## InGaZnO4 in the amorphous state, O atom (bonded to 4 Zn; 2.90 Å from the defect) at interstitial H (charge -1; as H on metal; nearest metals Zn at 1.7 Å, In at 1.9 Å, Zn at 2.4 Å, In at 3.1 Å and Ga at 3.5 Å)
r²SCAN results
remark: such values missed their lab check; a learned potential made the glass; usually not the lowest form at this charge
quadrupole coupling C_Q of ¹⁷O: 2.78 MHz
field-gradient asymmetry η: 0.49